Simulation summary

crystal & symmetry & functional & net spin moment [μ_B/atom] \\
\hline
monoclinic LiMnSc4S8 & Cm, no. 8 & r²SCAN & 0.29 \\
hexagonal La6NiTe2 & P-62m, no. 189 & r²SCAN+rVV10 & 0.07 \\
tetragonal CoRh4Ir4 & I4/mmm, no. 139 & r²SCAN & 0.00 \\
orthorhombic NiRh14Zn & Amm2, no. 38 & r²SCAN & 0.00 \\